Q: What does PBE give for YAl3N4 (space group P3m1)?
A: The static dielectric constant is 11.

Q: What does PBE give for BeCdZnS3 (space group P3m1)?
A: The static dielectric constant is 10.

Q: What does PBE give for cubic calcium fluoride?
A: The static dielectric constant is 9.
Experiment gives it a static permittivity of 6.76 (at 100 kHz).

Task: estimate the PBEsol result for Ba2TiPbO6 (space group Fm-3m).
Answer: static dielectric constant 45